Simulation summary

Within DD-PBE0 on HSE06 geometries, a V_O-Al_Ge pair in rutile germanium oxide [P42/mnm] (charge 0, spin 1/2, about C2v symmetry, nucleus: Ge with 6 O at 1.86 to 1.93 Å, 3.41 Å from the atom with the most spin) (remark: this charge is never the stable one) is found to have a quadrupole coupling eQVzz/h of ⁷³Ge of 13.8 MHz and a net spin on the atom (in its Voronoi cell) of 0.020 electrons.